Crystal & Symmetry & System & Functional & Remark & Formation energy [eV] \\
\hline
Ga4Al3As7 & R3m & neutral Ga vacancy (site 3 of 4), vs. pure elements, 56 atoms/cell & DFT-r2SCAN & doubtful & 3.7 \\